Simulation summary

| Compound | Space group | System | Method | Remark | Result |
|---|---|---|---|---|---|
| Na3CrSiCO7 | P21/m | - | HISS | doubtful | hole effective mass (harmonic mean over directions) 3.787 m_e |
| L12 Ni3Si | - | Na_Si, 1 of 8 replaced | r²SCAN | doubtful: the cells may be in different spin or electronic states, so their differences needn't come from the stated change | density of states within about 0.4 eV of the Fermi energy 0.618 states/eV per atom |
| CaH4SeO6 | C2/c | Vac_H^{0} (site 1 of 2), calculated in a cell of 24 atoms | PBEsol+SOC | doubtful | calculated maximum gap around the Fermi energy 3.393 eV |
| FeNi6 | R-3 | - | GAM | doubtful: it includes the strain energy of another functional's geometry | formation enthalpy -0.04 eV/atom |
| K2NaTlI4 | P2/m | neutral I vacancy (next to 3 K, 2 Na and 1 Tl), 32-atom cell, from the pure elements | MACE-MPA-0 (machine-learned potential) | - | formation energy 2.33 eV |
| Sn2GeSi | P-3m1 | (10-10) surface, 14.6 Å film, hydrogen-capped | LDA | - | E_vac − EF 4.25 eV |
| Ba2As | Pnma | Vac_Ba^{0} (9-fold site), calculated in a cell of 24 atoms | r²SCAN+SOC | - | density of states within about 0.4 eV of the Fermi energy 0.749 states/eV per atom |
| TiPt3S8 | P-3m1 | neutral Ti vacancy, 48-atom cell | MS0 | - | calculated maximum gap around the Fermi energy 0.815 eV; calculated occupied-unoccupied gap 0.000 eV |